compound  space group  theory  magnetic moment [μ_B/atom]
Mn2FeB2  P4/mbm, tetragonal  DFT (r2SCAN)  1.21
Ta2Fe3Co  P63/mmc  hybrid DFT (HSE06)  1.72